Calculated properties

## CrNb4Si3 (space group I4/mcm)
r²SCAN results
formation energy: -0.64 eV/atom

## Sc4SiS2 (space group Cmcm)
r²SCAN results
formation energy: -1.49 eV/atom

## ε1-tricopper germanide (space group Pmmn)
r²SCAN results
formation energy: 0.01 eV/atom

## TiSb2 (titanium diantimonide) (space group I4/mcm)
r²SCAN results
calculated density: 7.44 g cm⁻³
energy above the convex hull of competing phases: -39 meV/atom
atomisation energy per atom: 3.68 eV/atom
density of states at the Fermi level: 0.18 per eV per atom

## Mo2W2Bi2BaO16 (space group C2/c), ISPIN = 1
r²SCAN+rVV10 results
bulk elastic modulus: 54 GPa

## Ru3Ho2Ge5 (space group Ibam)
r²SCAN results
rigidity modulus: 77 GPa
elastic modulus: 197 GPa

## Fe2YSi2 (space group I4/mmm), (105) face
r²SCAN results
surface energy: 1.83 J/m²

## NiFe2B (space group Pnma), (121) face
r²SCAN results
surface energy: 2.53 J/m²

## TaZrN3 (space group Ibca), double counting: following, bands: r2scan, kelvin: 600
r²SCAN+DMFT at 600 K results
magnetic-ion character at the poorer band edge in DMFT, set to 0 if gapless or if a wide band determines the gap: 0.00 %

## NiSeO3 (nickel(II) selenite) (space group Pnma)
r²SCAN+U+rVV10 results
rigidity modulus: 68.6 GPa
elastic modulus: 173 GPa

## Sc3Ni6Ge2 (space group Im-3m)
r²SCAN results
bulk elastic modulus: 138 GPa

## Cr2SiO4 (chromous orthosilicate) (space group Fddd)
HSE results
computed lowest direct bandgap: 3.98 eV
calculated density: 4.17 g cm⁻³
energy above the convex hull of competing phases: 49 meV/atom

## PmTl3Se3 (space group P21/m)
HSE results
remark: 4f levels left out
computed electronic band gap: 1.45 eV

## Sr2Ta2O7 (strontium pyrotantalate) (space group Cmcm)
TASK results
computed difference between the minimum direct gap and the fundamental gap with the TASK functional: 0.00 eV

## Ga2Si2O7 (space group P21/c)
G0W0@r²SCAN results
offset of the lowest direct bandgap above the fundamental bandgap in one-shot GW before excitonic corrections: 0.10 eV

## Al3Fe3Si2 (space group P-1)
r²SCAN results
volume per atom: 12.5 Å³/atom

## MoPbF6 (space group P-1)
the RPA on formation and cohesion (on r²SCAN's orbitals) results
E_coh (RPA): 4.15 eV/atom
energy of formation from the elements within the RPA: -2.44 eV/atom

## CaAsP2 (space group P-1), (1-10) face
r²SCAN results
WF: 4.94 eV

## Sr3B2S6 (space group C2/c)
HSE results
computed electronic band gap: 3.26 eV

## ReSrO4 (space group I41/a)
r²SCAN results
largest site-resolved magnetic moment: 0.32 Bohr magnetons
magnetic polarization J: 0.00 T
energy of the lowest non-ferromagnetic order relative to the ferromagnetic state: -3 meV per magnetic atom

## Mg2BaSb2 (space group P-3m1)
derived from r²SCAN and from the RPA on the volume (on r²SCAN's orbitals) results
relative shrinkage in the random-phase approximation (RPA): 2.6 %

## BiScO3 (bismuth scandium oxide) (space group R3c)
AFQMC on cohesion (against r²SCAN) results
AFQMC correction to E_coh: 0.01 eV/atom

## hexagonal Li3P (space group P63/mmc)
r²SCAN results
total magnetic moment per atom: 0.00 μ_B/atom

## Sn3Li4O8 (space group R-3m)
r²SCAN results
calculated density: 5.00 g cm⁻³
energy above the convex hull of competing phases: 56 meV/atom
atomisation energy per atom: 4.55 eV/atom